formula; space group; system; observed; functional; remark; result
MgMn2Cl6; C2/m; neutral Cl vacancy defect (next to 2 Mg and 1 Mn), 36-atom cell; -; r2SCANh; "not the ground state; doubtful: the run may have ended in a false, metastable or unconverged electronic or spin state"; "theoretical maximum gap around the Fermi energy 2.815 eV; theoretical electronic gap between occupied and empty levels 1.235 eV; total spin magnetic moment of the cell 39 μB"
rubidium chloride; R3m; S substitutional on Cl (site 2 of 2), 12.5% S; undoped RbCl (Fm-3m): band gap 8.3 eV; CAM-B3LYP; doubtful; theoretical maximum gap around the Fermi energy 5.182 eV